Benchmark for NASICON-type CaTi4P6O24

Lattice constant a: calculated: DFT-PBEsol 8.467 Å | expt.: 8.375 Å (NaSiCON type)
Lattice constant c: calculated: DFT-PBEsol 21.92 Å | expt.: 22.061 Å (NaSiCON type)